Task: estimate the r2SCAN+rVV10 result for Rb₃HoSc₂Te₆ (C2/m).
Answer: energy separation ΔE to the next valence band 0.00 eV

Q: What does r2SCAN+rVV10 give for Na₂ReCl₆ (R3̄)?
A: The Re quadrupolar coupling constant CQ (absolute value) is 10.6 MHz, the highest ν_NQR(Re) is 2.82 MHz, the Vzz at the Cl nucleus is 14.3 ×10²¹ V/m², the quadrupole asymmetry parameter for chlorine is 0.02, the Cl quadrupolar coupling constant CQ (absolute value) is 28.2 MHz and the highest ν_NQR(Cl) is 14.1 MHz.

Q: What does r2SCAN+rVV10 give for Rb₃Sb₂OCl₁₀ (I4/mmm)?
A: The O quadrupolar coupling constant CQ (absolute value) is 11.3 MHz and the highest ν_NQR(O) is 3.40 MHz.

Task: estimate the r²SCAN result for LaCeSe2F2 (P4mm).
Answer: NN Ce–F separation 2.59 Å, NN La–F separation 2.59 Å and NN Ce–Se separation 3.06 Å